Relaxed structures from a DFT study of the reaction In (adatom) + Ga (top layer) → In (top layer) + Ga (adatom) (incorporation of an adatom) on clean GaSb(110)

They can include metastable forms and reference structures, such as a clean host or a free molecule. Learned potentials proposed many of the starting structures, and made any amorphous part.

A slab (Ga30H12InSb30, net moment 1 μB), relaxed in r2SCAN+rVV10 with the first 24 atoms held:
73
Lattice="12.9505 0 0 0 12.2098 0 0 0 25" pbc="T T F"
H 2.158 3.586 6
H 6.475 3.586 6
H 10.792 3.586 6
H 2.158 9.691 6
H 6.475 9.691 6
H 10.792 9.691 6
H 0 0.906 6.123
H 4.317 0.906 6.123
H 8.634 0.906 6.123
H 0 7.011 6.123
H 4.317 7.011 6.123
H 8.634 7.011 6.123
Ga 0 0 7.404
Ga 4.317 0 7.404
Ga 8.634 0 7.404
Sb 2.158 4.579 7.404
Sb 6.475 4.579 7.404
Sb 10.792 4.579 7.404
Ga 0 6.105 7.404
Ga 4.317 6.105 7.404
Ga 8.634 6.105 7.404
Sb 2.158 10.684 7.404
Sb 6.475 10.684 7.404
Sb 10.792 10.684 7.404
Ga 2.159 2.983 9.528
Ga 6.467 2.972 9.526
Ga 10.799 2.972 9.517
Ga 2.16 9.079 9.522
Ga 6.473 9.075 9.516
Ga 10.792 9.067 9.51
Sb 4.31 1.449 9.575
Sb 0.005 1.451 9.57
Sb 8.636 1.458 9.566
Sb 0.004 7.547 9.579
Sb 4.315 7.548 9.576
Sb 8.631 7.544 9.576
Sb 2.161 4.467 11.737
Sb 6.457 4.455 11.735
Sb 10.81 4.453 11.72
Ga 8.633 5.944 11.66
Ga 0.004 6.003 11.709
Ga 4.315 6.013 11.709
Sb 2.153 10.597 11.706
Sb 6.476 10.618 11.679
Sb 10.795 10.586 11.686
Ga 4.31 12.139 11.719
Ga 8.646 12.131 11.691
Ga 12.943 12.123 11.696
Sb 8.645 1.491 13.829
Sb 8.625 7.484 13.795
Sb 4.325 7.603 13.822
Ga 6.518 9.088 13.841
Sb 12.926 1.437 13.86
Sb 4.334 1.463 13.886
Sb 0.001 7.544 13.863
Ga 2.149 9.1 13.91
Ga 10.76 9.051 13.856
Ga 2.14 2.972 13.968
Ga 6.493 3.039 14.014
Ga 10.798 3.044 13.997
Ga 0.04 11.605 15.512
Ga 4.28 11.609 15.513
Ga 8.64 11.702 15.496
Ga 12.915 5.551 15.568
In 4.32 5.532 15.689
Ga 8.65 5.842 15.946
Sb 6.534 10.338 16.228
Sb 10.742 10.331 16.229
Sb 10.767 4.31 16.333
Sb 2.16 10.293 16.311
Sb 2.008 4.147 16.362
Sb 6.637 4.194 16.403
Ga 8.639 8.251 16.855

A slab (Ga30H12InSb30, net moment 1 μB), relaxed in r2SCAN+rVV10 with the first 24 atoms held:
73
Lattice="12.9505 0 0 0 12.2098 0 0 0 25" pbc="T T F"
H 2.158 3.586 6
H 6.475 3.586 6
H 10.792 3.586 6
H 2.158 9.691 6
H 6.475 9.691 6
H 10.792 9.691 6
H 0 0.906 6.123
H 4.317 0.906 6.123
H 8.634 0.906 6.123
H 0 7.011 6.123
H 4.317 7.011 6.123
H 8.634 7.011 6.123
Ga 0 0 7.404
Ga 4.317 0 7.404
Ga 8.634 0 7.404
Sb 2.158 4.579 7.404
Sb 6.475 4.579 7.404
Sb 10.792 4.579 7.404
Ga 0 6.105 7.404
Ga 4.317 6.105 7.404
Ga 8.634 6.105 7.404
Sb 2.158 10.684 7.404
Sb 6.475 10.684 7.404
Sb 10.792 10.684 7.404
Ga 2.159 2.975 9.525
Ga 6.474 2.975 9.525
Ga 10.792 2.978 9.52
Ga 2.152 9.073 9.517
Ga 6.481 9.073 9.517
Ga 10.792 9.076 9.517
Sb 4.317 1.445 9.576
Sb 8.637 1.45 9.574
Sb 12.946 1.45 9.574
Sb 8.638 7.548 9.576
Sb 12.946 7.548 9.576
Sb 4.317 7.557 9.566
Sb 2.158 4.498 11.709
Sb 6.475 4.499 11.709
Sb 10.792 4.476 11.716
Ga 4.317 6.041 11.706
Ga 8.639 6.019 11.714
Ga 12.945 6.019 11.714
Sb 2.134 10.576 11.705
Sb 6.499 10.576 11.706
Sb 10.792 10.552 11.721
Ga 4.317 12.063 11.666
Ga 8.651 12.108 11.692
Ga 12.933 12.108 11.692
Sb 0.001 1.434 13.842
Sb 4.317 1.395 13.804
Sb 8.632 1.435 13.843
Sb 4.317 7.68 13.794
Ga 2.175 2.955 13.879
Ga 6.458 2.957 13.881
Ga 10.792 2.968 13.92
Sb 0.021 7.546 13.881
Sb 8.612 7.546 13.881
Ga 10.792 9.07 13.961
Ga 2.136 9.177 13.978
Ga 6.497 9.176 13.978
Ga 8.685 5.491 15.52
Ga 12.898 5.492 15.521
In 4.314 5.605 15.618
Ga 0.004 11.664 15.56
Ga 8.629 11.664 15.56
Ga 4.317 11.919 15.919
Sb 2.081 4.109 16.313
Sb 6.551 4.111 16.315
Sb 10.792 4.179 16.314
Sb 2.166 10.412 16.326
Sb 6.467 10.412 16.327
Sb 10.792 10.374 16.292
Ga 4.32 2.097 16.89

A slab (Ga30H12InSb30, net moment 1 μB), relaxed in r2SCAN+rVV10 with the first 24 atoms held:
73
Lattice="12.9505 0 0 0 12.2098 0 0 0 25" pbc="T T F"
H 2.158 3.586 6
H 6.475 3.586 6
H 10.792 3.586 6
H 2.158 9.691 6
H 6.475 9.691 6
H 10.792 9.691 6
H 0 0.906 6.123
H 4.317 0.906 6.123
H 8.634 0.906 6.123
H 0 7.011 6.123
H 4.317 7.011 6.123
H 8.634 7.011 6.123
Ga 0 0 7.404
Ga 4.317 0 7.404
Ga 8.634 0 7.404
Sb 2.158 4.579 7.404
Sb 6.475 4.579 7.404
Sb 10.792 4.579 7.404
Ga 0 6.105 7.404
Ga 4.317 6.105 7.404
Ga 8.634 6.105 7.404
Sb 2.158 10.684 7.404
Sb 6.475 10.684 7.404
Sb 10.792 10.684 7.404
Ga 2.153 2.979 9.532
Ga 6.473 2.969 9.518
Ga 10.798 2.979 9.525
Ga 2.154 9.076 9.517
Ga 6.475 9.072 9.508
Ga 10.799 9.069 9.514
Sb 12.948 1.445 9.58
Sb 4.309 1.452 9.571
Sb 8.643 1.455 9.566
Sb 0.003 7.542 9.579
Sb 8.636 7.55 9.577
Sb 4.314 7.551 9.574
Sb 2.156 4.47 11.74
Sb 6.47 4.47 11.706
Sb 10.797 4.47 11.73
Ga 0.001 6.007 11.714
Ga 4.311 6.003 11.699
Ga 8.635 5.987 11.692
Sb 2.144 10.585 11.705
Sb 6.484 10.631 11.657
Sb 10.803 10.556 11.714
Ga 4.295 12.125 11.7
Ga 8.674 12.116 11.682
Ga 12.939 12.127 11.723
Sb 4.31 1.464 13.849
Sb 8.659 1.455 13.822
Sb 8.61 7.524 13.84
Sb 4.33 7.585 13.809
Ga 6.484 9.123 13.821
Sb 12.944 1.475 13.876
Ga 6.49 2.979 13.91
Sb 0.005 7.548 13.867
Ga 2.161 9.102 13.921
Ga 10.776 9.069 13.94
Ga 2.156 3.026 13.999
Ga 10.789 3.045 13.998
Ga 0.001 11.661 15.529
Ga 4.269 11.656 15.508
Ga 8.697 11.667 15.498
Ga 12.938 5.573 15.589
Ga 8.606 5.725 15.799
In 4.392 5.706 15.912
Sb 6.491 10.399 16.193
Sb 6.631 4.036 16.311
Sb 10.769 4.332 16.346
Sb 2.148 10.347 16.292
Sb 10.806 10.346 16.295
Sb 2.066 4.213 16.394
Ga 6.694 7.343 16.865

A slab (Ga30H12InSb30, net moment 1 μB), relaxed in r2SCAN+rVV10 with the first 24 atoms held:
73
Lattice="12.9505 0 0 0 12.2098 0 0 0 25" pbc="T T F"
H 2.158 3.586 6
H 6.475 3.586 6
H 10.792 3.586 6
H 2.158 9.691 6
H 6.475 9.691 6
H 10.792 9.691 6
H 0 0.906 6.123
H 4.317 0.906 6.123
H 8.634 0.906 6.123
H 0 7.011 6.123
H 4.317 7.011 6.123
H 8.634 7.011 6.123
Ga 0 0 7.404
Ga 4.317 0 7.404
Ga 8.634 0 7.404
Sb 2.158 4.579 7.404
Sb 6.475 4.579 7.404
Sb 10.792 4.579 7.404
Ga 0 6.105 7.404
Ga 4.317 6.105 7.404
Ga 8.634 6.105 7.404
Sb 2.158 10.684 7.404
Sb 6.475 10.684 7.404
Sb 10.792 10.684 7.404
Ga 2.152 2.975 9.525
Ga 6.475 2.972 9.517
Ga 10.8 2.974 9.516
Ga 2.153 9.081 9.526
Ga 6.474 9.068 9.506
Ga 10.798 9.074 9.521
Sb 12.948 1.444 9.573
Sb 4.313 1.452 9.577
Sb 8.64 1.453 9.575
Sb 0.002 7.541 9.588
Sb 4.309 7.554 9.566
Sb 8.64 7.553 9.57
Sb 2.148 4.461 11.735
Sb 6.475 4.516 11.682
Sb 10.804 4.459 11.72
Ga 0.001 6.022 11.743
Ga 4.287 6.015 11.69
Ga 8.664 6.006 11.691
Sb 2.148 10.592 11.718
Sb 6.479 10.591 11.672
Sb 10.797 10.561 11.725
Ga 4.312 12.112 11.703
Ga 8.649 12.096 11.684
Ga 12.937 12.112 11.697
Sb 8.617 1.412 13.836
Sb 4.294 7.619 13.785
Sb 8.65 7.559 13.83
Ga 6.486 9.088 13.847
Sb 4.339 1.44 13.855
Sb 12.939 1.43 13.851
Ga 6.492 3.007 13.858
Ga 10.775 2.967 13.942
Sb 0.011 7.587 13.9
Ga 2.15 2.964 13.961
Ga 10.79 9.138 13.998
Ga 2.156 9.179 13.985
Ga 12.93 5.548 15.538
Ga 8.708 5.558 15.501
In 4.254 5.547 15.623
Ga 0.001 11.684 15.594
Ga 4.406 11.813 15.77
Ga 8.566 11.8 15.769
Sb 6.48 10.2 16.219
Sb 6.608 4.2 16.275
Sb 10.799 4.242 16.296
Sb 2.202 10.447 16.341
Sb 10.761 10.429 16.343
Sb 2.003 4.122 16.373
Ga 6.506 1.12 16.822

A slab (Ga30H12InSb30, net moment 1 μB), relaxed in r2SCAN+rVV10 with the first 24 atoms held:
73
Lattice="12.9505 0 0 0 12.2098 0 0 0 25" pbc="T T F"
H 2.158 3.586 6
H 6.475 3.586 6
H 10.792 3.586 6
H 2.158 9.691 6
H 6.475 9.691 6
H 10.792 9.691 6
H 0 0.906 6.123
H 4.317 0.906 6.123
H 8.634 0.906 6.123
H 0 7.011 6.123
H 4.317 7.011 6.123
H 8.634 7.011 6.123
Ga 0 0 7.404
Ga 4.317 0 7.404
Ga 8.634 0 7.404
Sb 2.158 4.579 7.404
Sb 6.475 4.579 7.404
Sb 10.792 4.579 7.404
Ga 0 6.105 7.404
Ga 4.317 6.105 7.404
Ga 8.634 6.105 7.404
Sb 2.158 10.684 7.404
Sb 6.475 10.684 7.404
Sb 10.792 10.684 7.404
Ga 2.16 2.975 9.527
Ga 6.475 2.979 9.528
Ga 10.79 2.975 9.517
Ga 2.161 9.076 9.517
Ga 6.473 9.074 9.518
Ga 10.791 9.068 9.512
Sb 4.32 1.45 9.575
Sb 8.633 1.452 9.571
Sb 12.948 1.451 9.573
Sb 4.317 7.547 9.576
Sb 8.631 7.546 9.58
Sb 0.003 7.551 9.568
Sb 2.157 4.481 11.722
Sb 6.474 4.477 11.731
Sb 10.794 4.48 11.707
Ga 0 6.01 11.69
Ga 4.317 6.018 11.715
Ga 8.633 6.008 11.716
Sb 2.162 10.599 11.695
Sb 6.479 10.586 11.702
Sb 10.785 10.566 11.702
Ga 4.324 12.129 11.71
Ga 8.639 12.11 11.687
Ga 12.938 12.102 11.686
Sb 8.647 1.443 13.833
Sb 12.94 1.426 13.839
Sb 0.01 7.571 13.807
Sb 4.309 7.609 13.83
Sb 4.309 1.474 13.862
Ga 2.118 2.989 13.936
Ga 10.808 2.988 13.914
Sb 8.633 7.553 13.872
Ga 2.144 9.135 13.917
Ga 6.483 9.119 13.93
Ga 10.799 9.098 13.935
Ga 6.495 2.986 13.951
Ga 4.313 11.673 15.53
Ga 8.64 11.664 15.528
Ga 12.945 11.655 15.543
Ga 8.646 5.573 15.59
In 4.331 5.555 15.713
Ga 12.943 5.897 15.78
Sb 10.825 4.282 16.231
Sb 1.993 4.162 16.317
Sb 2.159 10.371 16.287
Sb 6.475 10.384 16.284
Sb 10.789 10.359 16.293
Sb 6.626 4.126 16.374
Ga 12.857 5.165 18.275

A slab (Ga30H12InSb30, net moment 1 μB), relaxed in r2SCAN+rVV10 with the first 24 atoms held:
73
Lattice="12.9505 0 0 0 12.2098 0 0 0 25" pbc="T T F"
H 2.158 3.586 6
H 6.475 3.586 6
H 10.792 3.586 6
H 2.158 9.691 6
H 6.475 9.691 6
H 10.792 9.691 6
H 0 0.906 6.123
H 4.317 0.906 6.123
H 8.634 0.906 6.123
H 0 7.011 6.123
H 4.317 7.011 6.123
H 8.634 7.011 6.123
Ga 0 0 7.404
Ga 4.317 0 7.404
Ga 8.634 0 7.404
Sb 2.158 4.579 7.404
Sb 6.475 4.579 7.404
Sb 10.792 4.579 7.404
Ga 0 6.105 7.404
Ga 4.317 6.105 7.404
Ga 8.634 6.105 7.404
Sb 2.158 10.684 7.404
Sb 6.475 10.684 7.404
Sb 10.792 10.684 7.404
Ga 2.158 2.976 9.525
Ga 6.476 2.976 9.526
Ga 10.792 2.974 9.518
Ga 2.158 9.075 9.517
Ga 6.475 9.075 9.517
Ga 10.792 9.071 9.514
Sb 8.636 1.448 9.575
Sb 12.948 1.448 9.575
Sb 4.317 1.452 9.567
Sb -0.001 7.549 9.576
Sb 4.317 7.549 9.574
Sb 8.634 7.549 9.576
Sb 2.152 4.483 11.72
Sb 6.482 4.484 11.72
Sb 10.792 4.469 11.714
Ga 4.317 6.014 11.706
Ga 8.64 6.012 11.707
Ga 12.944 6.012 11.707
Sb 2.155 10.596 11.695
Sb 6.479 10.596 11.695
Sb 10.792 10.56 11.714
Ga 4.317 12.123 11.689
Ga 8.648 12.107 11.696
Ga 12.936 12.107 11.696
Sb 8.636 1.438 13.846
Sb 12.948 1.438 13.846
Sb 4.317 1.489 13.8
Sb 4.317 7.602 13.824
Ga 2.143 3.001 13.943
Ga 6.491 3.001 13.943
Ga 10.792 2.987 13.94
Sb 0.014 7.555 13.863
Sb 8.62 7.555 13.863
Ga 2.163 9.124 13.909
Ga 6.471 9.124 13.909
Ga 10.792 9.082 13.944
Ga 8.651 5.547 15.537
Ga 12.933 5.547 15.537
Ga 8.653 11.685 15.58
Ga 12.932 11.685 15.58
In 4.317 5.524 15.669
Ga 4.317 12.011 15.758
Sb 2.181 10.398 16.239
Sb 6.453 10.398 16.239
Sb 10.792 4.263 16.29
Sb 10.792 10.348 16.307
Sb 2.013 4.132 16.363
Sb 6.621 4.132 16.364
Ga 4.317 11.245 18.246

A slab (Ga30H12InSb30, net moment 1 μB), relaxed in r2SCAN+rVV10 with the first 24 atoms held:
73
Lattice="12.9505 0 0 0 12.2098 0 0 0 25" pbc="T T F"
H 2.158 3.586 6
H 6.475 3.586 6
H 10.792 3.586 6
H 2.158 9.691 6
H 6.475 9.691 6
H 10.792 9.691 6
H 0 0.906 6.123
H 4.317 0.906 6.123
H 8.634 0.906 6.123
H 0 7.011 6.123
H 4.317 7.011 6.123
H 8.634 7.011 6.123
Ga 0 0 7.404
Ga 4.317 0 7.404
Ga 8.634 0 7.404
Sb 2.158 4.579 7.404
Sb 6.475 4.579 7.404
Sb 10.792 4.579 7.404
Ga 0 6.105 7.404
Ga 4.317 6.105 7.404
Ga 8.634 6.105 7.404
Sb 2.158 10.684 7.404
Sb 6.475 10.684 7.404
Sb 10.792 10.684 7.404
Ga 2.157 2.974 9.523
Ga 6.477 2.974 9.523
Ga 10.792 2.98 9.52
Ga 2.157 9.074 9.516
Ga 6.476 9.074 9.516
Ga 10.792 9.069 9.515
Sb 4.317 1.448 9.576
Sb 8.64 1.452 9.571
Sb 12.944 1.452 9.571
Sb 0 7.546 9.58
Sb 8.633 7.546 9.58
Sb 4.317 7.551 9.568
Sb 2.159 4.48 11.715
Sb 6.475 4.48 11.715
Sb 10.792 4.475 11.72
Ga 4.317 6.008 11.69
Ga 8.635 6.01 11.717
Ga 12.949 6.01 11.717
Sb 2.143 10.599 11.691
Sb 6.491 10.599 11.691
Sb 10.792 10.556 11.713
Ga 4.317 12.114 11.704
Ga 8.655 12.116 11.692
Ga 12.93 12.116 11.692
Sb 0.002 1.45 13.839
Sb 8.632 1.45 13.839
Sb 4.317 7.633 13.759
Sb 4.317 1.453 13.856
Ga 2.164 2.994 13.929
Ga 6.469 2.994 13.928
Ga 10.792 2.987 13.937
Sb 0.017 7.549 13.877
Sb 8.616 7.549 13.877
Ga 2.153 9.138 13.912
Ga 6.48 9.138 13.912
Ga 10.792 9.079 13.95
Ga -0.001 11.666 15.527
Ga 4.317 11.664 15.539
Ga 8.634 11.666 15.527
Ga 8.657 5.558 15.59
Ga 12.928 5.558 15.59
In 4.316 6.003 15.979
Sb 2.082 4.169 16.304
Sb 6.551 4.169 16.302
Sb 10.792 4.234 16.308
Sb 2.157 10.37 16.284
Sb 6.477 10.37 16.284
Sb 10.792 10.376 16.288
Ga 4.32 4.538 18.347
